First-principles data

Formula	Space group	Theory	Result
Mg1 Ni14 Y3	R3m	DFT-r2SCAN	smallest nickel–nickel separation d_min 2.40 Å; dNN(Mg–Ni) 2.76 Å; dNN(Y–Ni) 2.81 Å
NaH3	C2/m	r2SCAN+rVV10	smallest hydrogen–hydrogen separation d_min 0.75 Å; dNN(Na–H) 2.26 Å
Ag1 As2 Cu1 Sr1	P4/nmm	DFT-r2SCAN	dNN(Cu–As) 2.52 Å; dNN(Ag–As) 2.57 Å; dNN(Sr–As) 3.30 Å
La4 Pt4 Sr1	I4/m	DFT-r2SCAN	dNN(La–Pt) 2.92 Å; dNN(Sr–Pt) 3.16 Å